Crystal, Space group, Case, Functional, Remark, Result
WInO4, No. 65, biaxially strained by +2% in the (001) plane, vdW-DF-cx, -, average DOS within approximately ±0.2 eV of the Fermi level 0.205 states/eV per atom; E(ε) − E(0) 8.299 meV per atom; mean in-plane stress σ_∥ (positive = tensile) 5.381 GPa
AgAl3, No. 129, -, r2SCAN, "doubtful: the k-mesh, or the interpolation on it, may be too coarse", average DOS within approximately ±0.2 eV of the Fermi level 0.287 states/eV per atom
MgZr3Pt2AgAl2, No. 38, -, LDA, -, average DOS within approximately ±0.2 eV of the Fermi level 0.419 states/eV per atom
InGa3N3Sb, Pm, -, HSE06, doubtful, average DOS within approximately ±0.2 eV of the Fermi level 0.119 states/eV per atom
Y3In, P4/mmm, -, LDA (VWN), -, average DOS within approximately ±0.2 eV of the Fermi level 1.239 states/eV per atom; average electron speed at the Fermi level 2.204 10⁵ m/s
W3Fe, No. 65, -, LDA, -, average DOS within approximately ±0.2 eV of the Fermi level 0.768 states/eV per atom; average electron speed at the Fermi level 4.524 10⁵ m/s; spin polarization P close to the Fermi level -8.80 %; largest on-site spin moment 1.912 μ_B
gamma-molybdenum monocarbide, -, biaxially strained by +1% in the (10-10) plane, sX-LDA, -, average DOS within approximately ±0.2 eV of the Fermi level 0.180 states/eV per atom; average electron speed at the Fermi level 6.155 10⁵ m/s
rock-salt ScN, Fm-3m, -, optB88-vdW, -, average DOS within approximately ±0.2 eV of the Fermi level 0.019 states/eV per atom
Ti2Pt3Ga, P4/mmm, -, r2SCAN, doubtful, average DOS within approximately ±0.2 eV of the Fermi level 0.894 states/eV per atom
Ta5Mo, C2/m, on the lattice of V5Mo, HISS, doubtful: it relaxed to a cell whose proportions differ from the given one's by over 8%, average DOS within approximately ±0.2 eV of the Fermi level 0.598 states/eV per atom
Ca2HfTiSb4, P2/m, -, rVV10, -, average DOS within approximately ±0.2 eV of the Fermi level 0.314 states/eV per atom
KSnO3, No. 99, -, HSE06, -, average DOS within approximately ±0.2 eV of the Fermi level 0.874 states/eV per atom
TaNiP, No. 194, -, LDA (VWN), -, average DOS within approximately ±0.2 eV of the Fermi level 0.330 states/eV per atom
In2Ga3AsBi4, No. 44, -, LDA, -, average DOS within approximately ±0.2 eV of the Fermi level 0.121 states/eV per atom
BaAl2Si2, No. 139, -, LDA, -, average DOS within approximately ±0.2 eV of the Fermi level 0.238 states/eV per atom
Zr3CuPd2Al3, P-62m, -, r2SCAN, -, average DOS within approximately ±0.2 eV of the Fermi level 0.473 states/eV per atom